Q: What does HSE06 on r2SCAN geometries give for the (111) nanotwin three interplanar spacings thick in CdTe (cadmium telluride) (F-43m, #216) (both faces together, repeated every 57 Å) (remark: not checked against measurements)?
A: The theoretical band gap without the fault is 1.512 eV.